A sheet of TiTe in P4/nmm (3 layers) was studied in LDA, where its DOS near E_F (about ±0.2 eV) equals 0.859 states/eV per atom. Zn2Cr3O8 in C2/m, #12 was studied in HSE (remark: doubtful: it includes the strain energy of another functional's geometry), where its ΔH_f equals -1.76 eV atom⁻¹. Within GGA-PBEsol, the (11-20) face of LaNbSi3 in P63/mmc, #194 (6.2 Å film) is found to have a specific surface energy of 1.75 J/m^2. S at the O position (site 2 of 4) in Ti3SnO8 in P2, #3 (1 in 16) was studied in r2SCAN+rVV10, where its substitution energy E_sub equals 4.58 eV. Within r²SCAN, a neutral Sc-on-Zr antisite in MgScZr in P4/nmm (24-atom cell, from the pure elements) is found to have a defect formation enthalpy ΔH_f of 0.03 eV. A neutral Br vacancy (site 2 of 2) in Cs4HClBr2 in P2/m (32-atom cell) was studied in GGA-PBEsol, where its net μ_spin per cell equals 1 Bohr magnetons and its largest atomic spin magnetic moment equals 0.018 Bohr magnetons. A neutral Hf-on-Te antisite defect in Hf6PtTe2 in P31m, #157 (27-atom cell, from the pure elements) was studied in PET-OMat-S (machine-learned potential), where its defect formation enthalpy ΔH_f equals 1.68 eV. Within r2SCAN+rVV10, SnGeSeTe in Pm, #6 is found to have an average interlayer spacing of 11.54 Å.